When an O atom (bonded to 1 In, 2 Ga and 1 Zn; 3.13 Å from the defect) at interstitial H (charge -1; as H on metal; nearest metals Zn at 1.7 Å, Zn at 2.1 Å, Ga at 2.5 Å, In at 3.2 Å and Zn at 3.4 Å) in amorphous In-Ga-Zn oxide (In:Ga:Zn = 1:3:2) is calculated with DFT (r2SCAN) (remark: not checked against measurements; a learned potential made the glass; usually not the lowest form at this charge; without the cell's charged background, about 0.2 eV higher per unit of positive charge; with the core hole its sign may differ), the O 1s binding energy shift in the initial-state approximation, relative to the O mean in the pristine film is 0.56 eV and the initial-state ΔBE(O 1s) vs. the same atom without the defect is 0.35 eV. When an O atom (bonded to 1 In and 2 Ga; 3.51 Å from the defect) at an O vacancy holding two H (charge +2; as one H on metal and a hydroxyl; the missing O was bonded to 2 In and 1 Zn; nearest metals In at 2.0 Å, In at 2.3 Å, Zn at 2.7 Å, Ga at 3.4 Å and Ga at 3.6 Å) in glassy InGaZnO4 is calculated with DFT (r2SCAN) (remark: not checked against measurements; a learned potential made the glass; the structure isn't a minimum in HSE06; without the cell's charged background, about 0.2 eV higher per unit of positive charge; with the core hole its sign may differ), the O 1s binding energy shift in the initial-state approximation, relative to the O mean in the pristine film is -0.41 eV and the initial-state ΔBE(O 1s) vs. the same atom without the defect is 0.17 eV. When an O atom (bonded to 1 In and 2 Ga; to 2 In and 2 Ga without the defect; 3.51 Å from the defect) at an O vacancy holding one H (charge +1; as H on metal; the missing O was bonded to 3 In and 1 Ga; nearest metals Ga at 1.8 Å, In at 2.3 Å, In at 2.4 Å, Ga at 3.2 Å and In at 3.3 Å) in amorphous indium gallium oxide with an atomic In:Ga ratio of 1:1 is calculated with DFT (r2SCAN) (remark: not checked against measurements; a learned potential made the glass; without the cell's charged background, about 0.2 eV higher per unit of positive charge; with the core hole its sign may differ), the O 1s binding energy shift in the initial-state approximation, relative to the O mean in the pristine film is -0.28 eV and the initial-state ΔBE(O 1s) vs. the same atom without the defect is -0.07 eV. When an O atom (bonded to 1 In, 1 Ga and 1 Zn; 3.01 Å from the defect) at an O vacancy holding one H (charge -1; as H on metal; the missing O was bonded to 1 In, 2 Ga and 1 Zn; nearest metals Zn at 1.5 Å, Ga at 1.8 Å, Ga at 2.1 Å, Zn at 2.6 Å and In at 3.6 Å) in amorphous oxide with a metal composition of In:Ga:Zn = 2:3:1 is calculated with DFT (r2SCAN) (remark: not checked against measurements; a learned potential made the glass; metals trap two of the electrons, and in HSE06 such forms are almost never as stable as charge +1; without the cell's charged background, about 0.2 eV higher per unit of positive charge; with the core hole its sign may differ), the O 1s binding energy shift in the initial-state approximation, relative to the O mean in the pristine film is -0.50 eV and the initial-state ΔBE(O 1s) vs. the same atom without the defect is -0.18 eV. When an O atom (bonded to 2 In and 2 Ga; 2.99 Å from the defect) at an O vacancy (charge 0; the missing O was bonded to 1 In, 1 Ga and 2 Zn; nearest metals Zn at 1.6 Å, Ga at 1.8 Å, Zn at 1.8 Å, In at 2.9 Å and Zn at 3.4 Å) in amorphous oxide with a metal composition of In:Ga:Zn = 2:1:2 is calculated with DFT (r2SCAN) (remark: not checked against measurements; a learned potential made the glass; with the core hole its sign may differ), the O 1s binding energy shift in the initial-state approximation, relative to the O mean in the pristine film is 0.17 eV and the initial-state ΔBE(O 1s) vs. the same atom without the defect is 0.09 eV. When an O atom (bonded to 3 In and 1 Ga; 3.84 Å from the defect) at interstitial H (charge -1; as H on metal; nearest metals Ga at 1.7 Å, In at 1.9 Å, Zn at 2.2 Å, Ga at 3.0 Å and In at 3.4 Å) in amorphous In-Ga-Zn oxide (In:Ga:Zn = 3:1:2) is calculated with DFT (r2SCAN) (remark: not checked against measurements; a learned potential made the glass; the structure isn't a minimum in HSE06; usually not the lowest form at this charge; without the cell's charged background, about 0.2 eV higher per unit of positive charge; with the core hole its sign may differ), the O 1s binding energy shift in the initial-state approximation, relative to the O mean in the pristine film is 0.20 eV and the initial-state ΔBE(O 1s) vs. the same atom without the defect is 0.02 eV. We ran DFT (r2SCAN) on an O atom (bonded to 1 In, 1 Ga and 1 Zn; 3.96 Å from the defect) at an O vacancy (charge 0; the missing O was bonded to 1 In, 1 Ga and 1 Zn; nearest metals Ga at 1.5 Å, Zn at 1.6 Å, In at 2.1 Å, In at 3.2 Å and In at 3.4 Å) in amorphous In-Ga-Zn oxide (In:Ga:Zn = 4:2:3) (remark: not checked against measurements; a learned potential made the glass; with the core hole its sign may differ) and found that its O 1s binding energy shift in the initial-state approximation, relative to the O mean in the pristine film is -0.09 eV and its initial-state ΔBE(O 1s) vs. the same atom without the defect is 0.04 eV. We ran DFT (r2SCAN) on an O atom (bonded to 1 In, 1 Ga and 2 Zn; 2.66 Å from the defect) at an O vacancy holding two H (charge 0; as two H on metals; the missing O was bonded to 1 Ga and 3 Zn; nearest metals Ga at 1.9 Å, Zn at 2.0 Å, Zn at 2.0 Å, Zn at 2.3 Å and Ga at 3.4 Å) in amorphous oxide with a metal composition of In:Ga:Zn = 1:3:6 (remark: not checked against measurements; a learned potential made the glass; with the core hole its sign may differ) and found that its O 1s binding energy shift in the initial-state approximation, relative to the O mean in the pristine film is 0.58 eV and its initial-state ΔBE(O 1s) vs. the same atom without the defect is 0.08 eV. When an O atom (bonded to 4 In; 2.82 Å from the defect) at interstitial H (charge +1; as a hydroxyl; nearest metals In at 2.7 Å, In at 2.8 Å, In at 2.8 Å, Ga at 3.0 Å and In at 3.2 Å) in amorphous indium gallium oxide with an atomic In:Ga ratio of 3:1 is calculated with DFT (r2SCAN) (remark: not checked against measurements; a learned potential made the glass; includes a lasting rearrangement of the glass; without the cell's charged background, about 0.2 eV higher per unit of positive charge; with the core hole its sign may differ), the O 1s binding energy shift in the initial-state approximation, relative to the O mean in the pristine film is -0.17 eV and the initial-state ΔBE(O 1s) vs. the same atom without the defect is -0.10 eV. We ran DFT (r2SCAN) on an O atom (bonded to 2 In and 2 Zn; 3.69 Å from the defect) at interstitial H (charge -1; as a hydroxyl; nearest metals Zn at 2.3 Å, Zn at 2.4 Å, Zn at 2.5 Å, In at 2.8 Å and Zn at 3.0 Å) in amorphous indium zinc oxide with an atomic In:Zn ratio of 1:2 (remark: not checked against measurements; a learned potential made the glass; metals trap two of the electrons, and in HSE06 such forms are almost never as stable as charge +1; without the cell's charged background, about 0.2 eV higher per unit of positive charge; with the core hole its sign may differ) and found that its O 1s binding energy shift in the initial-state approximation, relative to the O mean in the pristine film is 0.32 eV and its initial-state ΔBE(O 1s) vs. the same atom without the defect is 0.07 eV. We ran DFT (r2SCAN) on an O atom (bonded to 1 In and 2 Ga; 3.20 Å from the defect) at interstitial H (charge +1; as a hydroxyl; nearest metals Ga at 2.3 Å, Ga at 2.5 Å, Ga at 2.6 Å, In at 2.7 Å and In at 3.5 Å) in amorphous oxide with a metal composition of In:Ga:Zn = 2:2:1 (remark: not checked against measurements; a learned potential made the glass; includes a lasting rearrangement of the glass; without the cell's charged background, about 0.2 eV higher per unit of positive charge; with the core hole its sign may differ) and found that its O 1s binding energy shift in the initial-state approximation, relative to the O mean in the pristine film is -0.13 eV and its initial-state ΔBE(O 1s) vs. the same atom without the defect is 0.16 eV.